| compound | symmetry | theory | result |
|---|---|---|---|
| SrMg2O3 | Immm | r2SCAN meta-GGA | average net Bader charge per Sr atom 1.57 e; average net Bader charge per Mg atom 1.73 e; average net Bader charge per O atom -1.68 e |
| C10H7Br3N2O | P-1, triclinic | r2SCAN+rVV10 | average net Bader charge per C atom 0.19 e; average net Bader charge per H atom 0.12 e; average net Bader charge per O atom -0.55 e; average net Bader charge per N atom -0.93 e; average net Bader charge per Br atom -0.11 e |